| Compound | Case | Method | Remark | Result |
|---|---|---|---|---|
| (10-10)-oriented AlN surface, otherwise free of adsorbates | reaction NH3(g) + C2H5* → NH2* + C2H6(g) (exchange with a surface group; the molecule's H atom bonds to the surface group's C atom, and the rest of the molecule stays on the surface) at a surface Al atom, H on an adjacent N atom, 1.23 nm² surface cell | r2SCAN+rVV10 | - | ZPVE correction to ΔE‡ referenced to the adsorbed reactants -0.12 eV; zero-point energy correction to the transition-state energy relative to the separated reactants 0.00 eV; zero-point correction to the adsorption energy of the unreacted molecule 0.12 eV; ZPE correction to the reaction energy from separated reactants to separated products 0.08 eV |
| (101)-oriented alpha-cristobalite SiO2 with a silanol number of 4.9 OH/nm2 (all single silanols) | reaction O-SnI3* + H2O → O-SnI2(OH)* + HI (co-reactant's ligand exchange; following O-H* + SnI4 → O-SnI3* + HI; the grafted Sn is bonded to one O of the surface), 1.63 nm² supercell | r2SCAN+rVV10 | the saddle may be that of another motion | ZPVE correction to ΔE‡ referenced to the adsorbed reactants -0.08 eV; zero-point energy correction to the transition-state energy relative to the separated reactants 0.05 eV |
| silicon (100) surface in the 2×1 reconstruction with one chlorine atom at each end of every dimer | etch step (*Si)2(*SiCl)SiCl → the surface without it + SiCl2(g) (SiCl2 leaving, with its neighbour's Cl; doped with P; P in place of a subsurface Si, two bonds from the site), 1.18 nm² surface cell | r2SCAN+rVV10 | a state is metallic, and so sensitive to the k-mesh; the saddle covers only part of the step | ΔZPE for the barrier (transition state minus initial state) -0.08 eV |
| S-deficient monolayer MoS2 lacking one in 16 of the top-layer S atoms | etch step CH3F(g) → CH3 (near the surface, with no covalent bond to it) + F (on 2 Mo) (CH3F breaking its C-F bond), 1.40 nm² surface cell | r2SCAN+rVV10 | - | barrier ZPE correction (referenced to the adsorbed initial state) -0.09 eV; ZPE correction to the transition-state energy relative to the separated reactants -0.07 eV; ΔZPE for reactant adsorption 0.01 eV; zero-point term in the energy of reaction, referenced to the separated reactants -0.14 eV |
| hexagonal La2O3(0001) hydroxylated to 10.0 OH/nm² | reaction O-ZrCl3* + H2O → O-ZrCl2(OH)* + HCl (co-reactant's ligand exchange; following O-H* + ZrCl4 → O-ZrCl3* + HCl; the grafted Zr is bonded to one O and two OH of the surface), 1.20 nm² surface cell | r2SCAN+rVV10 | - | zero-point vibrational contribution to the activation energy out of the adsorbed precursor state -0.15 eV; zero-point energy correction to the transition-state energy relative to the separated reactants -0.05 eV; zero-point correction to E_ads before reaction 0.10 eV; ZPE correction to the reaction energy, separated reactants → separated products -0.08 eV |
| unpassivated ZrN(100) surface | etch step *NH + HF(g) → F (on 1 Zr) + *NH-H (HF splitting its H-F bond; once the site has reacted with 1 HF), 1.36 nm² surface cell | r2SCAN+rVV10 | - | ZPE correction to Ea (from the adsorbed state) -0.01 eV; zero-point energy correction to the transition-state energy, relative to the separated reactants 0.03 eV; ΔZPE of adsorption before reaction 0.03 eV; zero-point correction to ΔEr, infinitely separated reactants to product 0.15 eV |
| β-Si3N4(0001) with a mixed termination of 6.0 NH2 nm⁻² and 6.0 NH nm⁻² | etch step (*N)2(*NH)SiCl + HCl(g) → (*N)(*NH)SiCl2 + *NH (HCl breaking the Si-N back bond (to *N)), 1.50 nm² surface cell | r2SCAN+rVV10 | a proton is already shared or passed in the adsorbed state; the saddle covers only part of the step | barrier ZPE correction (referenced to the adsorbed initial state) -0.02 eV |
| a-Ta2O5 (4.7 OH/nm²) | reaction O-TiCl3* + H2O → O-TiCl2(OH)* + HCl (co-reactant's ligand exchange; following O-H* + TiCl4 → O-TiCl3* + HCl; the grafted Ti is bonded to two O and one OH of the surface), 1.27 nm² supercell | r2SCAN+rVV10 | one patch of a glass that a learned potential made | ZPVE correction to ΔE‡ referenced to the adsorbed reactants -0.03 eV; zero-point energy correction to the transition-state energy relative to the separated reactants 0.08 eV; zero-point correction to the adsorption energy of the unreacted molecule 0.11 eV; ZPE correction to the reaction energy from separated reactants to separated products -0.06 eV |
| hydroxylated β-Ga2O3(010), with 5.8 terminal OH and 5.8 bridging OH per nm² | reaction OH* + EtOH → OEt* + H2O (surface group's replacement), 1.37 nm² cell | r2SCAN+rVV10 | - | zero-point vibrational contribution to the activation energy out of the adsorbed precursor state -0.12 eV; zero-point energy correction to the transition-state energy relative to the separated reactants -0.05 eV; zero-point correction to E_ads before reaction 0.07 eV; ZPE correction to the reaction energy, separated reactants → separated products -0.06 eV |
| otherwise H-passivated C(110) diamond surface | reaction H(g) + CH3* → CH2* + H2(g) (abstraction by a radical) at a surface C atom, H on an adjacent C, 1.07 nm² surface cell | r2SCAN+rVV10 | - | zero-point vibrational contribution to the activation energy out of the adsorbed precursor state -0.11 eV; zero-point energy correction to the transition-state energy relative to the separated reactants -0.05 eV; zero-point correction to E_ads before reaction 0.06 eV; ZPE correction to the reaction energy, separated reactants → separated products -0.10 eV |
| Ge(111) surface with each topmost Ge atom bonded to one H atom | etch step (*Ge)SiH3 + HCl(g) → *GeH + SiH3Cl(g) (HCl breaking the last Si-Ge back bond), 1.25 nm² surface cell | r2SCAN+rVV10 | - | barrier ZPE correction (referenced to the adsorbed initial state) -0.02 eV; ZPE correction to the transition-state energy relative to the separated reactants 0.01 eV; ΔZPE for reactant adsorption 0.03 eV; ZPE correction to the reaction energy (separated reactants → separated products) 0.05 eV |
| H/Si0.5Ge0.5(100)-(2×1) with 1 H on every dimer atom | reaction Si-H* + MgCp2 → Si-Mg(C5H5)* + CpH (ligand exchange on a hydrogen-ended surface), 1.22 nm² surface cell | r2SCAN+rVV10 | one random arrangement of the alloy | zero-point vibrational contribution to the activation energy out of the adsorbed precursor state -0.07 eV; zero-point energy correction to the transition-state energy relative to the separated reactants -0.07 eV; zero-point correction to E_ads before reaction 0.00 eV; ZPE correction to the reaction energy, separated reactants → separated products 0.05 eV |